Crystal & Symmetry & System & Theory & Calculated band gap [eV] & observed \\
\hline
rock-salt ZnO & Fm-3m & at 6 GPa & GW (G0W0@PBE) & 2.37 & ZnO (P63mc) at ambient pressure: band gap = 3.37 eV (300 K) \\
trigonal TaWMoN$_{3}$ & P3m1, No. 156 & - & GGA-PBEsol & 0.00 & - \\